- ScVAu4 in P4/mmm, (101) surface, 12.8 Å thick: DFT-PBEsol density of states within about 0.2 eV of the Fermi level 0.642 states/eV per atom, spin polarisation near the Fermi level 25.35 %, largest spin moment on one atom 2.032 μB
- IrAl2 in P-62m, (10-10) surface, 6.1 Å thick: r2SCAN+SOC (remark: doubtful) density of states within about 0.2 eV of the Fermi level 0.439 states/eV per atom
- MgTiAu4, (010) thin film, t_film ≈ 9 Å, surface ∥ parent {001}_tet, Ag replacing the outermost Au: WC density of states within about 0.2 eV of the Fermi level 0.819 states/eV per atom
- CaMg3 in P63/mmc, (0001) surface, 10.6 Å thick: DFT-PBEsol (remark: doubtful) density of states within about 0.2 eV of the Fermi level 0.671 states/eV per atom
- TbPtP in P-6m2, (11-20) surface, 4.1 Å film: DFT-PBEsol density of states within about 0.2 eV of the Fermi level 2.522 states/eV per atom, spin polarisation near the Fermi level -83.24 %, largest spin moment on one atom 5.772 μB
- La6IrCo in R-3, (10-10) surface, 7.8 Å film: vdW-DF-C09 density of states within about 0.2 eV of the Fermi level 1.264 states/eV per atom
- Sc3RuPt2 in P-3m1, (10-10) surface, 15.8 Å thick: optB86b-vdW density of states within about 0.2 eV of the Fermi level 0.535 states/eV per atom
- PdAg4Zn5 in P4/mmm, (101) surface, 9.1 Å thick: DFT-HSE06 density of states within about 0.2 eV of the Fermi level 0.264 states/eV per atom